DFT results

TbNi4Si in Cmmm / DFT-r2SCAN / volume: 13.3 Å³/atom
orthorhombic La4Se5S in Immm, No. 71 / r²SCAN+rVV10 / volume: 31.1 Å³/atom